Simulation summary

CuCo₃TaTi (R3m, #160), point defect V_Ti⁰, 24-atom simulation cell by r2SCAN+rVV10 -> density of states within about 0.4 eV of the Fermi energy 0.974 states/eV per atom, degree of spin polarisation around EF -11.01 %, net spin magnetisation per cell 12.13 μ_B, maximum atom-resolved spin moment 1.558 μ_B
AlSr₃O (Pm3̄m, #221) by PBEsol -> density of states within about 0.4 eV of the Fermi energy 0.686 states/eV per atom
PdLa₂Ge₂ (C2/m, #12), point defect Hᵢ⁰, 30-atom simulation cell by rev-vdW-DF2 -> density of states within about 0.4 eV of the Fermi energy 0.602 states/eV per atom
VSiGe (P3₂12, #153) by LDA (VWN) -> density of states within about 0.4 eV of the Fermi energy 0.498 states/eV per atom
CuNi₂Co (P4/mmm, #123), point defect Co_Cu⁰, 32-atom simulation cell by PBEsol -> density of states within about 0.4 eV of the Fermi energy 1.011 states/eV per atom, degree of spin polarisation around EF -60.00 %, net spin magnetisation per cell 23.95 μ_B, maximum atom-resolved spin moment 1.763 μ_B
ZnPdCoO₄ (Imma, #74), point defect Cd_Zn, 1 out of 4 by SOGGA -> density of states within about 0.4 eV of the Fermi energy 0.383 states/eV per atom, degree of spin polarisation around EF 0.91 %, net spin magnetisation per cell 1.964 μ_B, maximum atom-resolved spin moment 0.298 μ_B
Li2RhGa (F-43m) by rSCAN -> density of states within about 0.4 eV of the Fermi energy 0.301 states/eV per atom
Zn₃AgAu₄Ba₂ (C222, #21), point defect Al_Zn (4-fold site), 1 out of 9 by SOGGA -> density of states within about 0.4 eV of the Fermi energy 0.434 states/eV per atom
NbScSi (P4/nmm, #129) by rSCAN (remark: doubtful: the average over energy may be far from the value at the Fermi level itself, and can even change the other way) -> density of states within about 0.4 eV of the Fermi energy 0.745 states/eV per atom
Pt2Cu3 (P42/m), neutral Cu vacancy (next to 6 Cu and 6 Pt), 40-atom cell by HSE06 -> density of states within about 0.4 eV of the Fermi energy 0.369 states/eV per atom
A15 Nb3Ge (Pm-3n) by SOGGA -> density of states within about 0.4 eV of the Fermi energy 1.079 states/eV per atom
ScZr3Co8 (R3m) by r2SCAN+SOC -> density of states within about 0.4 eV of the Fermi energy 1.206 states/eV per atom
Rh₃GeBi₂ (Cm, #8), point defect Pb_Bi, 1 out of 12 by HSE06 -> density of states within about 0.4 eV of the Fermi energy 0.403 states/eV per atom
Al₈Mn₄La (C2/m, #12), point defect Ge_Al (10-fold site), 1 out of 16 by PBEsol (remark: not the ground state) -> density of states within about 0.4 eV of the Fermi energy 0.709 states/eV per atom, degree of spin polarisation around EF -14.49 %, net spin magnetisation per cell 17.07 μ_B, maximum atom-resolved spin moment 2.226 μ_B
AlZnTi₂ (P4/mmm, #123) by PBEsol -> density of states within about 0.4 eV of the Fermi energy 0.926 states/eV per atom
Zr6PdIn (Pm-3), Cd substituting for In, 1 in 4 by PBEsol -> density of states within about 0.4 eV of the Fermi energy 1.073 states/eV per atom
Y₆Te₃Se₂ (C2/m, #12) by PBEsol -> density of states within about 0.4 eV of the Fermi energy 0.611 states/eV per atom
V₄N₃ (I4/mmm, #139), point defect Ti_V (5-fold site), 1 out of 20 by PBEsol -> density of states within about 0.4 eV of the Fermi energy 0.641 states/eV per atom
Cr₃N₂ (R3̄c, #167), point defect Cᵢ⁰, 40-atom simulation cell by MS1 (remark: doubtful: the average over energy may be far from the value at the Fermi level itself, and can even change the other way) -> density of states within about 0.4 eV of the Fermi energy 0.897 states/eV per atom
GaCuZr (F4̄3m, #216), point defect Hf_Zr, 1 out of 8 by r2SCAN+SOC -> density of states within about 0.4 eV of the Fermi energy 0.194 states/eV per atom
D022 vanadium trialuminide (I4/mmm, #139), point defect Zr_Al (site 2 of 2), with 3.7% zirconium by r²SCAN -> density of states within about 0.4 eV of the Fermi energy 0.301 states/eV per atom
TiAl3-type Pd₃Ta, point defect In_Pd (site 1 of 2), 1 out of 27 by PBEsol -> density of states within about 0.4 eV of the Fermi energy 0.408 states/eV per atom
A15 AuNb₃, point defect Ca_Au, 1 out of 8 by BEEF-vdW -> density of states within about 0.4 eV of the Fermi energy 1.174 states/eV per atom
In₅CuY (P4/mmm, #123) by LDA -> density of states within about 0.4 eV of the Fermi energy 0.415 states/eV per atom